Computed values

| crystal | space group | functional | remark | result |
|---|---|---|---|---|
| Hf3S8V | C2/m, No. 12 | r2SCAN+rVV10 | - | formation energy -1.56 eV/atom |
| CuLaSTe | R-3m, No. 166 | r2SCAN+rVV10 shifted to the HSE06 gap | - | theoretical absorption onset energy minus bandgap 0.47 eV; threshold energy for direct absorption of 10 per micrometer 2.78 eV; direct absorption coefficient at 589 nm 0.26 per μm; η_max of an ideal 0.5 μm thick solar cell (direct transitions only) 15.6 % |
| Na5O5Ta | C2/c, No. 15 | r2SCAN | - | elastic tensor component C46 8.5 GPa |
| O15Sc16 | R-3m, No. 166 | r2SCAN | metallic, and in good metals electrons carry most of the heat | Pugh's ratio B/G 1.83; longitudinal sound velocity 8.33 km s⁻¹; vt 4.68 km s⁻¹; Debye velocity 5.21 km s⁻¹; T_Debye 690 K; minimum lattice thermal conductivity κ_min 1.9 W/m·K |
| LaRuY2 | Cmcm, No. 63 | r2SCAN | - | La–Ru nearest-neighbor distance 2.72 angstrom; Y–Ru nearest-neighbor distance 2.94 angstrom |
| CuSTa5 | F-43m, No. 216 | r2SCAN | - | formation energy -0.30 eV/atom |
| Ba3BiSn8 | P3m1, No. 156 | r2SCAN | - | number of electrons in occupied 5p states per Ba atom 6.0; barium 5p band centre (filled states only, Fermi level at zero) -14.41 eV; number of electrons in occupied 5s states per Sn atom 1.6; tin 5s band centre (filled states only, Fermi level at zero) -7.00 eV; number of electrons in occupied 5p states per Sn atom 2.8; tin 5p band centre (filled states only, Fermi level at zero) -2.83 eV |
| CrMnZn | Imm2, No. 44 | r2SCAN | - | elastic tensor component C11 137 GPa; elastic tensor component C12 98.1 GPa; elastic tensor component C13 37.2 GPa; elastic tensor component C22 124 GPa; elastic tensor component C23 58.3 GPa; elastic tensor component C33 191 GPa |
| IrMo2V5 | I4/mmm, No. 139 | r2SCAN | - | V–Ir nearest-neighbor distance 2.62 angstrom; V–Mo nearest-neighbor distance 2.62 angstrom; V–V nearest-neighbor distance 2.62 angstrom |
| Cr3NiO6 | R3, No. 146 | r2SCAN+U | - | me* in the ab plane 3.9 m_e |
| BaLi2S4Si | I-42m, No. 121 | r2SCAN | - | Si–S nearest-neighbor distance 2.13 angstrom; Li–S nearest-neighbor distance 2.53 angstrom; Ba–S nearest-neighbor distance 3.18 angstrom |
| K2La2Se6U | C2/m, No. 12 | r2SCAN+rVV10 | - | hole mass along the b-axis 33 m_e |
| CaCuFeLaO6 | Pc, No. 7 | r2SCAN+U | - | Fe–O nearest-neighbor distance 1.90 angstrom; Cu–O nearest-neighbor distance 1.99 angstrom; Ca–O nearest-neighbor distance 2.37 angstrom; La–O nearest-neighbor distance 2.42 angstrom |
| MnNbV | Imma, No. 74 | r2SCAN | - | product of resistivity and electron mean free path along the least favourable axis 24.7 ×10⁻¹⁶ Ω m² |
| GdNi4Y3 | Pm, No. 6 | r2SCAN | - | number of electrons in occupied 3d states per Ni atom 8.9; nickel 3d band centre (filled states only, Fermi level at zero) -1.85 eV |
| Br3Cs2FPd | Amm2, No. 38 | r2SCAN+rVV10 | - | number of electrons in occupied 2p states per F atom 5.7; occupied F 2p band center relative to the valence band maximum -3.42 eV |